{"compound": "Si(100)-(2×1) slab fully F-capped at the dimers, one F per dimer atom", "system": "etch step F(g) → F (on its neighbour Si), with the surface's Si-Si parted (the first reaction of F• near the Si-Si dimer bond of (*O)(*Si)(*SiF)SiF; O inserted in one of its back bonds), surface unit cell of 1.18 nm²", "method": "rev-vdW-DF2//r²SCAN+rVV10", "remark": "not checked against measurements; its electronic state is in doubt", "energy of the product relative to the separated reactants [eV]": -3.87}
{"compound": "reaction Hf(N(CH3)2)3(Cp)* + H* → Hf(N(CH3)2)3* + CpH* on Si-terminated HfSi(210) (axes b < c < a)", "method": "r²SCAN+rVV10//rev-vdW-DF2", "remark": "this method puts whole depositions too far uphill", "ΔE_rxn (species adsorbed separately) [eV]": -0.89}
{"compound": "decomposition of adsorbed CH3OH to adsorbed CH3 and adsorbed OH on Ru(0001) with 5.9 preadsorbed Cl atoms per nm²", "system": "1.02 nm² surface supercell", "method": "RPBE//rev-vdW-DF2", "remark": "not checked against measurements", "ΔE_rxn (species adsorbed separately) [eV]": 0.13}
{"compound": "surface reaction CH3OH* → CH3* + OH* on the (110) facet of Mo precovered with 2.3 acac nm⁻²", "system": "1.75 nm² cell, acac: acetylacetonate", "method": "r²SCAN+rVV10//rev-vdW-DF2", "remark": "not checked against measurements; the layer rearranges into a lower form than its reference; the layer has a lower arrangement that the search missed", "ΔE_rxn (species adsorbed separately) [eV]": -1.83}
{"compound": "the reaction CHCOH* → CHCO* + H* on Rh(100)", "method": "RPBE//rev-vdW-DF2", "remark": "not checked against measurements", "ΔE_rxn (species adsorbed separately) [eV]": 0.12}
{"compound": "bare rutile GeO2(110) slab", "system": "etch step *GeBr3 + HBr(g) → *GeBr3-Br + H (on 1 O) (HBr splitting its H-Br bond; once the site has reacted with 3 HBr), 1.07 nm² supercell", "method": "RPBE//r²SCAN+rVV10", "remark": "not checked against measurements; other bonds change too; sensitive to the slab's thickness", "energy change on forming the product from the separated reactants [eV]": -1.49}
{"compound": "bare β-Ga2O3(010)", "system": "etch step *OH + *OH → *O + H2O(g) (H2O forming from OH and a neighbouring OH; once the site has reacted with 2 HCl), 1.37 nm² cell", "method": "rev-vdW-DF2//r²SCAN+rVV10", "remark": "not checked against measurements; the initial surface may have a lower form; the surface is metastable, as it has a lower form", "reaction energy E_rxn with the separated products as the final state [eV]": 2.25, "reaction energy to the adsorbed final state, before desorption [eV]": 0.97}
{"compound": "reaction AlH(CH3)2* → AlH(CH3)* + CH3* on the Al/Sc termination of Al3Sc(111) precovered by I at 5.2 per nm²", "system": "1.16 nm² surface supercell", "method": "rev-vdW-DF2", "remark": "this method puts whole depositions too far uphill; an adsorbed state may be short-lived", "ΔE_rxn (species adsorbed separately) [eV]": -0.03}
{"compound": "CH3CH2I* dissociation to C2H5* + I* on F/Ir(111) with 11.6 F atoms/nm²", "system": "1.03 nm² surface supercell", "method": "r²SCAN+rVV10//rev-vdW-DF2", "remark": "not checked against measurements", "ΔE_rxn (species adsorbed separately) [eV]": -1.44}
{"compound": "the reaction SiH2Cl2* → SiH2Cl* + Cl* on Co/Si-terminated CoSi(100) precovered with 3.4 CO per nm²", "system": "1.17 nm² cell", "method": "rev-vdW-DF2", "remark": "not checked against measurements", "ΔE_rxn (species adsorbed separately) [eV]": -0.24}
{"compound": "the reaction CH2N* → HCN* + H* on Si-terminated Mo3Si(110) precovered with 17.7 Si per nm²", "system": "1.35 nm² cell", "method": "r²SCAN+rVV10//rev-vdW-DF2", "remark": "not checked against measurements; the surface itself rearranges; the layer rearranges into a higher form than its reference, and a lower one may exist; the layer rearranges into a lower form than its reference; the search may have missed a lower arrangement of the layer", "ΔE_rxn (species adsorbed separately) [eV]": 0.46}
{"compound": "the reaction H2* → 2 H* on Al-terminated Ni2Al3(10-11)", "method": "RPBE//rev-vdW-DF2", "remark": "not checked against measurements", "ΔE_rxn (species adsorbed separately) [eV]": -0.73}
{"compound": "H-Ge(100) surface (2×1, 1 H on each dimer atom)", "system": "etch step (*Ge)2GeH2 → the surface without it + GeH2(g) (GeH2 leaving; once the site has reacted with 1 H2), 1.28 nm² supercell", "method": "r²SCAN+rVV10", "remark": "this method missed its lab check on desorption", "reaction energy E_rxn with the separated products as the final state [eV]": 3.99}
{"compound": "the reaction SiH2I2* → SiHI2* + H* on Si-terminated tetragonal WSi2(112) precovered with 4.8 CH3 per nm²", "system": "1.24 nm² cell", "method": "optB88-vdW//rev-vdW-DF2", "remark": "not checked against measurements; the surface itself rearranges; the layer rearranges into a higher form than its reference, and a lower one may exist", "ΔE_rxn (species adsorbed separately) [eV]": -0.18}
{"compound": "amorphous Si28B24N54C8H10 cell representing SiBCN with 8 at.% H", "system": "reaction Si-N + HBr → Si-Br + H-N of one molecule with one Si-N bond, one site chosen for a low TS energy: bond length 1.78 Å, Si under attack bound to 3 N and 1 C, departing N bound to 3 Si at 107° and 119° from the bond", "method": "r²SCAN on r²SCAN+rVV10 geometries", "remark": "the same calculation in r2SCAN+rVV10 missed its lab check on reaction energies; the glass is a bond-switching model; other bonds change too; this glass's gap and easiest reactions may be those of defects; the molecule splits at another bond first; the attacked bond doesn't fully break", "reaction energy ΔE referenced to the isolated molecule and the bare glass, negative if favorable [eV]": -0.24}
{"compound": "reaction Al(CH3)ClI* → Al(CH3)I* + Cl* on Al-terminated D023-ZrAl3(110)", "method": "r²SCAN+rVV10//rev-vdW-DF2", "remark": "this method puts whole depositions too far uphill", "ΔE_rxn (species adsorbed separately) [eV]": -0.02}
{"compound": "elementary step Ru(cyclo-CH2CHCHCHCHCH)(CO)3* → Ru(CO)3* + cyclo-CH2CHCHCHCHCH* on RuAl(110) (Al/Ru-terminated)", "method": "rev-vdW-DF2", "remark": "this method puts whole depositions too far uphill; a ligand is bound by another atom than usual", "ΔE_rxn (species adsorbed separately) [eV]": -0.59}
{"compound": "transfer of the Cp ring from adsorbed Al(CH3CH(CH2)CH3)2(Cp) to the Al-terminated NiAl(100) surface, leaving Al(CH3CH(CH2)CH3)2*", "method": "rev-vdW-DF2", "remark": "this method puts whole depositions too far uphill; a bond is so stretched that an adsorbate may be little more than its pieces; an adsorbate's ring lies on the surface, and has nearly left its metal", "ΔE_rxn (species adsorbed separately) [eV]": -0.66}
{"compound": "surface reaction CH3CHCH2* → CH2CHCH2* + H* over IrSi(011), Si-terminated, axes b < a < c, with a preadsorbed Si density of 15.3 per nm²", "system": "1.57 nm² surface supercell", "method": "optB88-vdW//rev-vdW-DF2", "remark": "not checked against measurements; the surface itself rearranges; an adsorbed state may be short-lived; the layer is metastable", "ΔE_rxn (species adsorbed separately) [eV]": -0.17}
{"compound": "reaction Hf(CH3O)(MeCp)2(CH3)(NH2)* + H* → Hf(CH3O)(MeCp)2(NH2)* + CH4* on Hf/N-terminated HfN(100)", "method": "rev-vdW-DF2", "remark": "this method puts whole depositions too far uphill", "ΔE_rxn (species adsorbed separately) [eV]": -0.96}
{"compound": "densified amorphous SiO2", "system": "reaction Si-O + H2 → Si-H + H-O of one molecule with one Si-O bond, at one 1.62 Å bond picked as typical, with the attacked Si bonded to 4 O, and the leaving O to 2 Si at an angle of 137° to the bond", "method": "PBE0-D3(BJ) on r²SCAN+rVV10 geometries", "remark": "the same calculation in r2SCAN+rVV10 missed its lab check on reaction energies; the glass is a bond-switching model", "reaction energy ΔE referenced to the isolated molecule and the bare glass, negative if favorable [eV]": 1.97}
{"compound": "SiHCl3* → SiHCl2* + Cl* on Si-terminated C54-TiSi2(111) with preadsorbed C6H6 at 1.7 nm⁻²", "system": "1.82 nm² surface supercell", "method": "rev-vdW-DF2", "remark": "not checked against measurements; an adsorbed state may be short-lived", "ΔE_rxn (species adsorbed separately) [eV]": -0.72}
{"compound": "the reaction Ir(CO)* → Ir* + CO* on Al/Ir-terminated IrAl(110) precovered with 6.8 Al(CH3) per nm²", "system": "1.02 nm² cell", "method": "r²SCAN+rVV10//rev-vdW-DF2", "remark": "this method puts whole depositions too far uphill; the layer rearranges into a higher form than its reference, and a lower one may exist", "ΔE_rxn (species adsorbed separately) [eV]": 2.25}
{"compound": "reaction CuCl* + Si(CH3)3* → Cu* + SiCl(CH3)3* on Cu(111)", "method": "r²SCAN+rVV10//rev-vdW-DF2", "remark": "this method puts whole depositions too far uphill", "ΔE_rxn (species adsorbed separately) [eV]": 0.48}